DFT results

[DFT-PBEsol] rhombohedral Fe2Co5 (space group R-3m): net magnetic moment μ = 1.66 Bohr magnetons per atom
[DFT-PBEsol] orthorhombic Fe3Co3PdNi5 (space group Pmm2), external pressure of 4 GPa: net magnetic moment μ = 1.38 Bohr magnetons per atom
[PBEsol+SOC] cubic CoLi7 (space group Fm-3m) (remark: not the ground state): net magnetic moment μ = 0.09 Bohr magnetons per atom
[DD-r2SCANH] tetragonal BeMnO2 (space group I-42d) (remark: not the ground state): net magnetic moment μ = 1.25 Bohr magnetons per atom
[DFT-HSE06] FePd8Cu2 (space group C2/m), +2% biaxial strain in the (001) plane: net magnetic moment μ = 0.53 Bohr magnetons per atom
[DFT-r2SCAN] tetragonal Fe7Sn (space group I4/mmm), [001] axis strained uniaxially by -2%: net magnetic moment μ = 2.22 Bohr magnetons per atom
[HISS] monoclinic CoPdFe6Pt2Ni6 (space group Cm): net magnetic moment μ = 1.67 Bohr magnetons per atom
[DFT-r2SCAN] rhombohedral KRhF6 (space group R-3), (10-10) biaxial strain, ε_∥ = +2%, ε_⊥ = 0: net magnetic moment μ = 0.25 Bohr magnetons per atom
[DFT-PBEsol] rhombohedral KRuBi2O6 (space group R3), -1.2% isotropic strain within the (0001) plane: net magnetic moment μ = 0.11 Bohr magnetons per atom
[DFT-PBEsol] tetragonal Pu3Ge (space group P4mm): net magnetic moment μ = 0.00 Bohr magnetons per atom
[DFT-PBEsol] MnRePt6Ni (space group Fmm2) (remark: doubtful): net magnetic moment μ = 0.27 Bohr magnetons per atom
[DFT-r2SCAN] HfMn3Li8 (space group P3m1), on the lattice of HfMn3Zn8: net magnetic moment μ = 0.96 Bohr magnetons per atom